Simulation summary

Calculations on monoclinic ZrGe3Si2N8 (C2) (+3% equibiaxial strain in (001)) with PET-OMAD-S (machine-learned potential) yield a volume of 11.7 Å³/atom.
In the lab, TiO2 (I41/amd) shows a bulk modulus of 190 GPa (anatase, 298 K, isothermal). Calculations on anatase TiO2 (I41/amd) with GFN1-xTB (tight binding) yield a bulk modulus of 126 GPa.
Calculations on a free-standing 2D crystal of titanium selenide TiSe2 (using the SnSe2 cell parameters) with PBEsol (remark: without LO-TO splitting) yield a highest zone-center phonon frequency of 229 cm-1.
With optB88-vdW, we obtain for orthorhombic ordered W0.25Mo0.75Te2 (Pmm2) (-1% uniaxial deformation along [001]) (remark: doubtful) a hole mass (harmonic mean over directions) of 1.442 m_e.
Calculations on hexagonal niobium molybdenum nitride NbMoN2 (P-6m2) with LAK yield a density of states within about 0.2 eV of the Fermi level of 0.467 states/eV per atom and a mean Fermi velocity of 4.614 10⁵ m/s.
Calculations on Sr2Pd2Zn (C2/c) with LDA yield a density of states within about 0.2 eV of the Fermi level of 0.427 states/eV per atom.
Calculations on cubic intermetallic Pt3Fe (Pm-3m) (using the Ni3Fe cell parameters) with revPBE yield a calculated band gap of 0.00 eV.
In the lab, unstrained SiO2 (phase not stated) shows a band gap of 9.0 eV (indirect). Calculations on orthorhombic SiO2 (Pccn) (+1.6% equibiaxial strain in (100)) with HSE06@PBE yield a calculated band gap of 7.38 eV.
When ReO3 (Pm-3m) is measured, the bulk modulus is 200 GPa (isothermal, linear PV fit). Calculations on cubic ReO3 (Pm-3m) with r²SCAN yield a bulk modulus of 259 GPa.
With PBE, we obtain for tetragonal Ag8O3S (P-42m) (remark: doubtful: the gap is so narrow that the bands may be inverted) a mean electron effective mass of 0.43 m_e.
Calculations on monoclinic hafnium zirconium niobium nitride HfZr4NbN6 (Cm) ((001) biaxial strain, ε∥ = +3%, ε⊥ = 0) with optB86b-vdW yield a density of states within about 0.4 eV of the Fermi level of 0.381 states/eV per atom.
Calculations on hexagonal tungsten vanadium sulfide WVS4 (P-6m2) (-3% equibiaxial strain in (0001)) with PBE+D3(BJ) yield a strain normal to the (0001) plane of 0.978 %.